Calculated properties

hexagonal ZnPbSe2 (P-6m2)
functional: r2SCAN+rVV10
E_f: -0.48 eV/atom

cubic MgTi (Pm-3m)
functional: EAM (force field)
cell volume per atom: 19.6 Å³/atom